Computed values

Formula; Case; Method; Remark; Result
wurtzite-type GaN with scandium on 50% of the cation sites, filling adjoining basal planes sequentially; stress-free, Ga24Sc24N48 cell, uniform polarization reversal through the layered hexagonal structure; HSE06 on r²SCAN+rVV10 geometries; not checked against measurements; polarisation switching barrier 111.9 meV per formula unit
T-phase (P42/nmc) HfO2 (001) film with 5 layers of metal ions and vacuum on both sides; indexed on a 3.6 × 3.6 × 5.2 Å cell, bare; r²SCAN+rVV10; "not checked against measurements; it may have no barrier to the lower form; only metastable"; "mean cation–O bond length for 2-coordinate O at the surface 2.02 angstrom; ⟨q_Bader⟩ of surface O_2c -1.26 e; mean cation–O bond length for 4-coordinate O at the surface 2.24 angstrom; ⟨q_Bader⟩ of surface O_4c -1.33 e"